{"compound": "gaseous ZrCl2(NH2)", "system": "name: amidodichlorozirconium", "method": "binary-encounter-Bethe (BEB) theory on Hartree-Fock orbitals with an ωB97M-V threshold", "remark": "not checked against measurements; Hartree-Fock's electronic state may differ from DFT's", "total electron ionization cross section at 50 eV [Å²]": 12.5, "total electron ionization cross section at 70 eV [Å²]": 13.0, "total electron ionization cross section at 100 eV [Å²]": 12.6, "total electron ionization cross section at 200 eV [Å²]": 9.86, "total electron ionization cross section at 500 eV [Å²]": 5.73, "total electron ionization cross section at 1000 eV [Å²]": 3.46}
{"compound": "gaseous HfOF", "system": "name: fluorooxohafnium", "method": "binary-encounter-Bethe (BEB) theory on Hartree-Fock orbitals with an ωB97M-V threshold", "remark": "not checked against measurements; Hartree-Fock's electronic state may differ from DFT's", "total electron ionization cross section at 50 eV [Å²]": 6.10, "total electron ionization cross section at 70 eV [Å²]": 6.59, "total electron ionization cross section at 100 eV [Å²]": 6.61, "total electron ionization cross section at 200 eV [Å²]": 5.58, "total electron ionization cross section at 500 eV [Å²]": 3.48, "total electron ionization cross section at 1000 eV [Å²]": 2.16}
{"compound": "gaseous SrMe2", "system": "name: dimethylstrontium", "method": "binary-encounter-Bethe (BEB) theory on Hartree-Fock orbitals with an ωB97M-V threshold", "remark": "not checked against measurements", "total electron ionization cross section at 50 eV [Å²]": 12.3, "total electron ionization cross section at 70 eV [Å²]": 12.1, "total electron ionization cross section at 100 eV [Å²]": 11.1, "total electron ionization cross section at 200 eV [Å²]": 8.17, "total electron ionization cross section at 500 eV [Å²]": 4.52, "total electron ionization cross section at 1000 eV [Å²]": 2.67}
{"compound": "gaseous Ru(MeCp)(NH2)", "system": "name: amido(methylcyclopentadienyl)ruthenium", "method": "binary-encounter-Bethe (BEB) theory on Hartree-Fock orbitals with an ωB97M-V threshold", "remark": "not checked against measurements; Hartree-Fock's electronic state may differ from DFT's", "total electron ionization cross section at 50 eV [Å²]": 20.8, "total electron ionization cross section at 70 eV [Å²]": 22.0, "total electron ionization cross section at 100 eV [Å²]": 21.5, "total electron ionization cross section at 200 eV [Å²]": 17.3, "total electron ionization cross section at 500 eV [Å²]": 10.2, "total electron ionization cross section at 1000 eV [Å²]": 6.21}
{"compound": "gaseous Sn(vinyl)", "system": "name: vinyltin", "method": "binary-encounter-Bethe (BEB) theory on Hartree-Fock orbitals with an ωB97M-V threshold", "remark": "not checked against measurements", "total electron ionization cross section at 50 eV [Å²]": 9.95, "total electron ionization cross section at 70 eV [Å²]": 9.81, "total electron ionization cross section at 100 eV [Å²]": 9.02, "total electron ionization cross section at 200 eV [Å²]": 6.64, "total electron ionization cross section at 500 eV [Å²]": 3.69, "total electron ionization cross section at 1000 eV [Å²]": 2.19}
{"compound": "gaseous Mn2(CO)10", "system": "name: dimanganese decacarbonyl", "method": "binary-encounter-Bethe (BEB) theory on Hartree-Fock orbitals with an ωB97M-V threshold", "remark": "not checked against measurements; its ionization threshold is unsure; Hartree-Fock's electronic state may differ from DFT's", "total electron ionization cross section at 50 eV [Å²]": 24.3, "total electron ionization cross section at 70 eV [Å²]": 28.2, "total electron ionization cross section at 100 eV [Å²]": 29.8, "total electron ionization cross section at 200 eV [Å²]": 26.6, "total electron ionization cross section at 500 eV [Å²]": 17.2, "total electron ionization cross section at 1000 eV [Å²]": 10.9}
{"compound": "gaseous Co(CO)2(NO)(OH2)", "system": "name: aquadicarbonyl(nitrosyl)cobalt", "method": "binary-encounter-Bethe (BEB) theory on Hartree-Fock orbitals with an ωB97M-V threshold", "remark": "not checked against measurements; its ionization threshold is unsure; Hartree-Fock's electronic state may differ from DFT's; spin-contaminated", "total electron ionization cross section at 50 eV [Å²]": 10.3, "total electron ionization cross section at 70 eV [Å²]": 11.8, "total electron ionization cross section at 100 eV [Å²]": 12.5, "total electron ionization cross section at 200 eV [Å²]": 11.3, "total electron ionization cross section at 500 eV [Å²]": 7.41, "total electron ionization cross section at 1000 eV [Å²]": 4.72}
{"compound": "gaseous SiH2(nPr)", "system": "name: dihydrido(propyl)silicon", "method": "binary-encounter-Bethe (BEB) theory on Hartree-Fock orbitals with an ωB97M-V threshold", "remark": "not checked against measurements", "total electron ionization cross section at 50 eV [Å²]": 11.9, "total electron ionization cross section at 70 eV [Å²]": 12.3, "total electron ionization cross section at 100 eV [Å²]": 11.8, "total electron ionization cross section at 200 eV [Å²]": 9.03, "total electron ionization cross section at 500 eV [Å²]": 5.16, "total electron ionization cross section at 1000 eV [Å²]": 3.10}